Computed values

We ran r²SCAN on the V8Mo (100) surface (I4/mmm) (8.9 Å film) and found that its density of states N(E) averaged over approximately E_F ± 0.2 eV is 1.092 states/eV per atom.
We ran HSE12s on the (001) surface of Ag4Al3 (C2/m) (13.0 Å film) and found that its calculated bandgap is 0.00 eV.
We ran PET-OMat-S (machine-learned potential) on a neutral Mg vacancy in MgLa2Ge2 (P4/mbm) (30-atom cell, from the pure elements) and found that its E_f is 1.33 eV.
When the ZrCoSi (010) surface (P21/m) (7.5 Å film) is calculated with GGA-PBEsol, the surface formation energy is 2.64 J/m^2.
We ran r2SCAN+D3(BJ) on a 2D form of VCdI4 (C2/m) (2 layers) and found that its cleaving energy is 0.22 J/m^2.
We ran GGA-PBEsol on Zr substituting for Y in Y2RuFe3 (P63/mmc) (25% Zr) and found that its density of states N(E) averaged over approximately E_F ± 0.4 eV is 1.047 states/eV per atom, its spin polarisation near the Fermi level is -15.07 %, its total spin moment m_s of the cell is 9.484 μ_B and its largest atomic spin magnetic moment is 1.783 μ_B.
When VTaO4 (P21/c) is calculated with OFR2 (remark: doubtful: it includes the strain energy of another functional's geometry), the formation energy from the elements is -2.74 eV/atom.
We ran r²SCAN on a neutral Mo vacancy in Mo4Cr5 (I4/mmm) (27-atom cell, Mo-rich) and found that its E_f is 3.03 eV.
We ran LDA on a S-on-C substitution in Ge2SiC (R3m) (25% S) and found that its density of states N(E) averaged over approximately E_F ± 0.4 eV is 0.194 states/eV per atom.
When a neutral F vacancy (next to 1 Na and 1 Nb) in Cs2NaNbOF5 (I4mm) (30-atom cell, from the pure elements) is calculated with r²SCAN, the E_f is 6.84 eV.
We ran HSE on the KNaZnSe2 (001) surface (C2/c) (8.1 Å film) and found that its mean NN distance is 2.668 Å, its separation of the film's two opposite outermost atomic planes is 6.544 Å and its shortest interatomic distance is 2.307 Å.
We ran AM05 on LaY2ScP4 (P2/m) and found that its density of states N(E) averaged over approximately E_F ± 0.4 eV is 0.139 states/eV per atom.
When HfZrZn2Ga4 (I4/mmm) is calculated with PET-OMat-S (machine-learned potential), the formation energy from the elements is -0.43 eV/atom.
When the (100) surface of K2CdCl4 (C2/m) (5.7 Å film) is calculated with r²SCAN, the E_vac − E_VBM is 6.24 eV.
We ran TM on Nb2Au (Fmmm) and found that its volume is 17.4 Å3/atom.
We ran r²SCAN on the NiTi (100) surface (Pnma) (10.2 Å film) and found that its WF is 3.20 eV.